DFT results

Task: estimate the r²SCAN+U result for CaLaAgFeO6 (Pc).
Answer: field gradient Vzz (La) 7.82 ×10²¹ V/m², field gradient's asymmetry (La) 0.53, quadrupole coupling size (La) 39.0 MHz, highest NQR line (La) 8.11 MHz, field gradient Vzz (Fe) -8.42 ×10²¹ V/m² and field gradient's asymmetry (Fe) 0.39

Q: What does r²SCAN give for MnNiPtAl (F-43m)?
A: The states at Fermi level with spin-orbit coupling is 0.61 per eV per atom and the cohesive energy with spin-orbit coupling is 4.82 eV/atom.